Simulation summary

Within r2SCAN+rVV10, SiMe3(OMe) adsorbed on bare anatase TiO2(101) (intact molecule, surface coverage 0.86 nm^-2) is found to have a deformation energy of the substrate of 0.23 eV, a ΔE_def of the adsorbate of 0.23 eV, an interaction energy between the distorted adsorbate and distorted surface of -1.59 eV and a non-local van der Waals contribution to the adsorption energy of -0.45 eV.

Within r2SCAN+rVV10//rev-vdW-DF2, the reaction of adsorbed TiBr4 with adsorbed AlCl3 to give adsorbed AlBrCl3 and adsorbed TiBr3 on Al-terminated γ-TiAl(110) (remark: this method puts whole depositions too far uphill; the energy of spin polarization is rev-vdW-DF2's; the slab's lower magnetic state isn't used) is found to have a ΔE of reaction with adsorbates at infinite separation of 0.68 eV.

rock salt Al0.75Sc0.25N with Lu on 8.33% of the cation sites (stress-free, one quasi-random Al32Sc12Lu4N48 cell) was studied in HSE06 on r2SCAN+rVV10 geometries (remark: the same calculation in r2SCAN+rVV10 missed its lab check), where its ΔE relative to wurtzite equals 167.4 meV per formula unit.

the gas-phase reaction WCl5 + Si(OH)(OSiH3)3 → W(OH)Cl4 + SiCl(OSiH3)3 (second reactant: a molecular model of a lone silanol; surface modeled: silica) was studied in PW6B95-D3(BJ)//ωB97X-D3(BJ) (remark: not checked against measurements; strong spin-orbit coupling is left out), where its enthalpy of activation at 298 K (doublet pathway, from separated reactants) equals 17.9 kJ/mol.

A Ga atom (with a share of the trapped electrons; neighbours O at 1.89, 1.91 and 2.00 Å; nearest metal In at 2.76 Å; 1.65 Å from the defect) at an O vacancy (charge 0; the missing O was bonded to 1 In, 2 Ga and 1 Zn; nearest metals Ga at 1.6 Å, In at 1.7 Å, Ga at 2.5 Å, Zn at 2.6 Å and In at 3.8 Å) in a-InGaZnO (In:Ga:Zn = 1:2:1) was studied in LAK ΔSCF on r2SCAN geometries (remark: not checked against measurements; a learned potential made the glass), where its Ga 2p XPS binding energy shift vs. the mean over Ga atoms in the defect-free film equals -0.81 eV.

carbon diffusion from below toward the Ru(0001) surface (1.7 C/nm², subsurface (≤ 2.15 Å deep) → surface, most stable site of each) was studied in rev-vdW-DF2, where its Ea (overall, without ZPE) equals 0.44 eV, its ΔZPE‡ equals -0.01 eV and its preexponential factor A at 300 °C equals 7.1e+12 s⁻¹.

Within ωB97M-V//ωB97X-D3(BJ), the gas-phase reaction N2O⁻ → NO⁻ + N (parent molecule: nitrous oxide) (remark: not checked against measurements; the ion is at best metastable) is found to have a reaction energy for dissociation at 0 K of 4.71 eV.

Within a mean-field microkinetic model on RPBE//rev-vdW-DF2 (worse than guessing on published processes), thermal ALD of Cu on Cu(111) from Cu(dmap)2, then SiH4 (doses: 10 Pa for 2 s then 100 Pa for 10 s, with 5 s purges, dmap: 1-dimethylamino-2-propoxide) (remark: this model missed its lab check; depends on steps whose barriers are unknown; the precursor already loosens a ligand as it lands; the model has no sink for the precursor's carbon, so any that stays limits growth; no growth of Cu, with solid Cu15Si4 favoured; that may be false, as this functional puts deposition too far uphill; not yet steady) is found to have a net growth per cycle (GPC) of Cu at 100 °C of 0.00 atoms/nm².

Within PW6B95-D3(BJ)//ωB97X-D3(BJ), the gas-phase reaction MoO2Br2 + cyclo[OSiH2OSiH2OSiH2OSiH2] → MoO2(OSiH2OSiH2OSiH2OSiH2Br)Br (second reactant: a molecular model of a siloxane ring of four Si; surface modeled: silica) (remark: not checked against measurements) is found to have a H(products) − H(reactants) at 298 K of -1.6 kJ/mol.

the gas-phase reaction Al(CH3CH(CH3)O)(CH3)2 + cyclo[NHSiH2NHSiH2] → Al(cyclo[NSiH2NHSiH2])(CH3CH(CH3)O)(CH3) + CH4 (second reactant: a molecular model of a silazane ring of two Si; surface modeled: silicon nitride) was studied in ωB97X-D3(BJ) (remark: a structure keeps a stray imaginary mode), where its length of the reacting H–N bond in the second reactant equals 1.00 Å and its Mayer bond order of the second reactant's reacting hydrogen–nitrogen bond equals 0.96.

wurtzite AlN with Ca on 16.7% of the cation sites and Ti on 16.7% of the cation sites ((0001) film at +1% biaxial strain, one quasi-random Al32Ca8Ti8N48 cell, single domain) was studied in LDA (remark: not checked against measurements), where its elastic stiffness C11 equals 278 GPa, its elastic stiffness C12 equals 133 GPa, its elastic stiffness C13 equals 118 GPa, its elastic stiffness C33 equals 209 GPa and its elastic stiffness C44 equals 88 GPa.

The reaction Ga* + F* + Si(CH3)3(OCH3)(g) → Ga(OCH3)* + SiF(CH3)3(g) at a top Ga atom (originally bonded to 3 F and 2 O) on fluorinated β-Ga2O3(010), with 11.6 F per nm² (1.37 nm² cell) was studied in HSE06-D3(BJ)//r2SCAN+rVV10 (remark: not checked against measurements; the surface is metastable, as it has a lower form), where its energy change on ligand uptake equals -0.72 eV.

Within LAK, B2 PdBe (Pm-3m) (DFT-r2SCAN optimised crystal structure) (remark: the lattice has imaginary phonons at 295 K in one or more functionals) is found to have a Sharvin conductance per unit area through the (001) plane of 0.934 ×10¹⁵ S/m², a Sharvin conductance per unit area through the (110) plane of 0.920 ×10¹⁵ S/m² and a Sharvin conductance per unit area through the (111) plane of 0.954 ×10¹⁵ S/m².

Within PBEsol, La-substituted polar orthorhombic Hf0.5Zr0.5O2 with La on 12.5% of cation sites and 3.12% of the O sites vacant to compensate it ((111) film, biaxial strain ε = +2%, one quasi-random cation arrangement in a Hf14Zr14La4O62 cell) (remark: not checked against measurements; the polar phase is strongly distorted) is found to have a mean electronic dielectric constant of 5.20.

a single Mo adatom on W(110) with Ir in a quarter of its top layer was studied in RPBE (remark: not checked against measurements; the added element's arrangement is assumed), where its hopping barrier along the easiest diffusion direction equals 1.169 eV.

Within r2SCAN+rVV10, the reaction [C4H9S]* + Ru(EtCp)2 → EtCp* + [C4H9S]Ru(EtCp) (Ru(EtCp)2 = bis(ethylcyclopentadienyl)ruthenium) at a full inhibitor layer of butanethiol (bound by BuSH → C4H9S* + ½ H2; 5.6 per nm²), less one molecule per cell, on TiN(100) (clean surface) (1.78 nm² surface unit cell) (remark: not checked against measurements; from a constrained structure, not a true saddle; the reference layer relaxed to a lower form) is found to have an ETS relative to the separated reactants of 4.22 eV and an activation barrier from the adsorbed state of 4.84 eV.

Within harmonic transition-state theory on rev-vdW-DF2, the reaction Cu(acac)2* → Cu(acac)* + acac* on Al-terminated θ-CuAl2(001) precovered with 10.9 O per nm² (1.83 nm² cell, acac: acetylacetonate) (remark: this method missed its lab check on clean surfaces' barriers; the surface itself rearranges; a bond is so stretched that an adsorbate may be little more than its pieces; the layer rearranges into a higher form than its reference, and a lower one may exist; an adsorbed state may be short-lived; the layer has a lower arrangement that the search missed; counts from the reactant's rearranged layer; the top may be too high, as its layer is in a higher form than the reactant's; only an estimate, as no saddle converged; further bonds break past the saddle) is found to have a log10 kb (s⁻¹ per site, unit coverages) at 300 °C of -4.4.

polar orthorhombic (Pca21) ZrO2 (clamped to the polar phase's (111) plane at +2% biaxial strain, in its own lowest orientation) was studied in r2SCAN+rVV10, where its effective coordination number (ECN) of Zr equals 6.6, its average length of bonds to Zr equals 2.155 Å, its effective coordination number (ECN) of O equals 3.4 and its average length of bonds to O equals 2.154 Å.

Within PBE0-D3(BJ), the gas-phase reaction Sn(NH2)2(NMe2)2 → Sn(NH2)2(NMe2) + NMe2 is found to have a Sn-L bond length in the reactant (L = leaving ligand, bound through N) of 2.018 Å, a sum of Wiberg-Mayer bond orders to the leaving ligand of 0.78, a relaxed force constant of the breaking bond of 266 N/m, a Bader fragment charge of the leaving ligand before dissociation of -0.55 e and an electronic dissociation energy to unrelaxed fragments of 265 kJ/mol.

wurtzite-structure GaN containing 16.7 at.% magnesium and 8.33 at.% tantalum relative to total cations (no applied stress, one SQS realization with cell contents Ga36Mg8Ta4N48, uniformly poled (one domain)) was studied in r2SCAN (remark: the same calculation in r2SCAN+rVV10 missed its lab check), where its piezo coefficient d33 equals 4.4 pm/V, its piezo coefficient d31 equals -1.9 pm/V, its piezo coefficient d15 equals -2.9 pm/V and its effective piezoelectric coefficient d33,f of a clamped film along c equals 3.19 pm/V.

An O atom (bonded to 3 In; 2.66 Å from the defect) at an O vacancy (charge 0; the missing O was bonded to 2 In and 2 Zn; nearest metals Zn at 1.6 Å, In at 2.0 Å, Zn at 2.1 Å, In at 2.3 Å and Zn at 3.4 Å) in amorphous indium zinc oxide with an atomic In:Zn ratio of 1:1 was studied in HSE06 on r2SCAN geometries (remark: such values missed their lab check; a learned potential made the glass; it may ionize in a larger cell), where its nuclear quadrupole coupling constant C_Q of ¹⁷O equals 7.11 MHz.

Within r2SCAN, an O atom (bonded to 2 In and 1 Zn; 3.90 Å from the defect) at an O vacancy holding two H (charge +2; as one H on metal and a hydroxyl; the missing O was bonded to 1 In and 3 Zn; nearest metals Zn at 1.9 Å, Zn at 2.0 Å, Zn at 2.4 Å, In at 2.6 Å and Ga at 3.1 Å) in a-InGaZnO (In:Ga:Zn = 1:1:4) (remark: not checked against measurements; a learned potential made the glass; without the cell's charged background, about 0.2 eV higher per unit of positive charge; with the core hole its sign may differ) is found to have an initial-state chemical shift of the O 1s binding energy from its mean in the defect-free film of -0.30 eV and an initial-state O 1s core-level binding energy shift relative to the same atom in the defect-free structure of -0.12 eV.

B_Si-V_O in α-quartz SiO2 (P3221) (energetically preferred configuration in each charge state) was studied in HSE06 (remark: the pair may not be bound; not checked against measurements), where its relaxation volume for q = -1, EF at the VBM equals -26.4 Å^3, its defect relaxation volume in charge state -1 at EF = E_CBM equals -43.2 Å^3, its sensitivity of the defect formation energy to biaxial tensile strain in the (001) plane, charge state -1, electron chemical potential at the VBM equals 82 meV/%, its strain derivative of the defect formation energy for uniaxial stress along [100] (tensile strain positive), charge state -1, EF at the VBM, minimum over defect orientations equals 11 meV/% and its upper limit over orientations of the formation energy vs. tensile strain slope, uniaxial stress along [100], charge -1, Fermi energy at the valence band edge equals 79 meV/%.

Ru_Ti in orthorhombic TiSi2 (Fddd) was studied in r2SCAN, where its net Bader charge of ruthenium equals -0.68 e, its Ru magnetic moment equals 0.0 Bohr magnetons, its trace of the relaxation volume tensor equals -5.7 Å^3, its d_min(Ru-Si) equals 2.53 Å and its d_min(Ru-Ti) equals 3.21 Å.